First-principles data

Crystal & Symmetry & Method & Result \\
\hline
ordered GaTe0.25Se0.5S0.25 & P3m1 & PBE+D3(BJ) & lowest optical phonon at the zone centre (negative if imaginary) 17.39 cm⁻¹ \\
Ir3LaGeSi & P-6m2 & r2SCAN & density of states within about 0.4 eV of the Fermi level 0.275 states/eV per atom \\